{"compound": "(101) surface of α-cristobalite SiO2 with 4.9 Q³ silanols/nm²", "system": "band of the torsion of OH bonded to Si (one mode per cell) at the reacting site after the step Ge-O-H* + HfCl4 → Ge-O-HfCl3* + HCl (earlier: GeCl4 binds at O-H and loses Cl as HCl, then H2O replaces the grafted group's Cl with OH, releasing HCl (three times)), lateral cell size 1.6 nm²", "method": "PBEsol", "remark": "not checked against measurements; the product may have lower forms; less sure, as it couples to atoms that were held; rough, from few k-points", "infrared intensity (per cell, summed over both in-plane directions) [km/mol]": 58}
{"compound": "Ge(C6H4NO2)(OH)5²⁻ (aq)", "system": "octahedral, singlet, ligand bound by 1 carboxyl O; ligand, in any protonation state: picolinate", "method": "B3LYP-D4/C-PCM with no outer waters", "bond length from Ge to the ligand's carboxyl O [Å]": 2.295, "shortest bond length from Ge to hydroxide [Å]": 1.869, "longest bond length from Ge to hydroxide [Å]": 1.896}
{"compound": "subsurface interstitial F under the Si-terminated IrSi(011) surface", "system": "axes b < a < c, the most weakly bound atom of an adsorbed layer of 5.1 F atoms/nm² (4 per cell), with the others left on the surface, most stable site 2.15 to 4.3 Å deep", "method": "BEEF-vdW on rescaled rev-vdW-DF2 geometries", "remark": "the same calculation in rev-vdW-DF2 missed its lab check on pure metals; a whole plane shifted sideways, so it may depend on the slab's size", "energy relative to F on the surface [eV]": 4.80}
{"compound": "amorphous In-Ga-Zn oxide (In:Ga:Zn = 3:2:1)", "system": "O atom (bonded to 2 In and 1 Ga; 2.92 Å from the defect) at an O vacancy (charge 0; the missing O was bonded to 2 In and 1 Ga; nearest metals In at 1.5 Å, In at 1.8 Å, Ga at 2.2 Å, In at 3.6 Å and Ga at 3.7 Å)", "method": "r2SCAN", "remark": "such values missed their lab check; a learned potential made the glass; the structure isn't a minimum in HSE06", "quadrupole coupling C_Q of ¹⁷O [MHz]": 4.00, "field-gradient asymmetry η": 0.24}